Al4ScY5(110) slab in P4/mmm, No. 123, 7.5 Å thin film / r2SCAN / avg. NN distance rNN 3.090 angstrom / separation of the film's two opposite outermost atomic planes 5.518 angstrom / closest atom–atom distance 3.031 angstrom
HgNO3I in Pnma, No. 62, two-dimensional structure, 2L / r2SCAN / hole eff. mass (directional harmonic avg.) 3.777 m_0
AgAuSr(110) slab in Pnma, No. 62, 4.0 Å thin film / HSE06 / theoretical energy gap 0.00 eV
Mo3MnGa2C2 in P3m1, neutral Mo vacancy (site 1 of 3), 32-atom cell / HISS / density of states within about 0.4 eV of the Fermi energy 0.268 states/eV per atom / near-EF spin polarization 10.68 % / total spin moment per cell 10.38 Bohr magnetons / largest single-site spin moment (m_max) 3.330 Bohr magnetons
CaGeO3 perovskite(001) slab in Pnma, No. 62, 5.3 Å thin film / LDA / electron affinity χ 2.91 eV
Zr2Al4C5 in R-3m, No. 166, Cl on the C site (next to 3 Al and 3 Zr), 1 in every 20 substituted / r2SCAN / substitutional energy -0.07 eV
AuIr2Te4 in Fd-3m, No. 227, Br on the Te site, 1 in every 32 substituted / r2SCAN+SOC (remark: doubtful: it includes the strain energy of another functional's geometry) / substitutional energy 0.55 eV
TaAgRb2S4(010) slab in Fddd, No. 70, 13.5 Å thin film / LDA (remark: doubtful: it includes the strain energy of another functional's geometry) / surface energy per unit area 0.26 J m⁻²
Zn6Ag3Au2(100) slab in C2/m, No. 12, 12.5 Å thin film / r2SCAN (remark: doubtful) / vacuum work function 4.37 eV
Cu2C3S3 in P-1, Sb substituting for C (site 1 of 3), 1 in 12 / r2SCAN / mean dopant-site bond length (CN = 2) 2.114 angstrom / relative change in mean atomic volume 8.523 %
infinite-layer CuCaO2, Zr on the Ca site, 1 in every 8 substituted / r2SCAN / density of states within about 0.4 eV of the Fermi energy 0.159 states/eV per atom
Cu3Na2Ge4O12 in P-1, No. 2, Sb on the Ge site (5-fold site), 1 in every 8 substituted / r2SCAN (remark: not the ground state; doubtful) / total spin moment per cell 5 Bohr magnetons
Pt14HfMg in P4/mmm, No. 123, neutral Pt vacancy (site 4 of 5), 32 atoms/cell / optB88-vdW / density of states within about 0.4 eV of the Fermi energy 1.050 states/eV per atom
Zn5S2Te3 in I-4m2, No. 119 / r2SCAN+rVV10 / volume per atom 24.3 Å³/atom
Mg2ScSbO6 in R3, neutral O vacancy (site 2 of 2), 40-atom cell / GW (G0W0 from r2SCAN) / theoretical largest spacing between adjacent energy levels near the Fermi level 4.205 eV / theoretical HOMO-LUMO gap 4.205 eV
CuAg2Mg in I-4m2, No. 119, neutral Mg vacancy, 36 atoms/cell / r2SCAN / density of states within about 0.4 eV of the Fermi energy 0.287 states/eV per atom